DFT results

With rev-vdW-DF2, we obtain for CHCCHCHC on Ru(10-11) (remark: this method missed its lab check) an E_f (vs. CH4(g), H2(g)) of 3.76 eV.

Calculations on interstitial hydrogen near the interfaces of SiO2 on the polar basal faces of 4H-SiC (4.6 Å into the 4H-SiC from interface 1, the Si face, (0001), of 4H-SiC against SiO2, bonded to 1 C + 1 Si at charge +1, bonded to 3 Si at charge -1, Fermi level at the VBM of 4H-SiC, against H2 molecules) with HSE06 hybrid DFT (remark: one site in one model; not checked against measurements) yield a formation energy for a defect charge of +1 of 0.54 eV and a formation energy for a defect charge of 0 of 2.85 eV.